{"formula": "V3S2", "sg": "I4/mmm", "case": "sheet, 1 layer", "xc": "r2SCAN+D3(BJ)", "remark": "doubtful", "density of states within about 0.2 eV of the Fermi level [states/eV per atom]": 0.554}
{"formula": "Al5PSb4 (11-20)", "sg": "R3m, #160", "case": "slab thickness = 8.5 Å", "xc": "N12", "remark": "doubtful: it includes the strain energy of another functional's geometry", "surface energy [J/m²]": 0.5}